At the r2SCAN level, amorphous Zr0.8Y0.2O1.9 on 4H-SiC (remark: a learned potential made the glass) shows a gate dielectric density of 5.352 g cm⁻³ and an optical permittivity of the dielectric of 4.465. At the r²SCAN+rVV10 with HSE06 band edges level, GaS on PbFI shows a conduction band offset of GaS with respect to PbFI of 0.634 eV.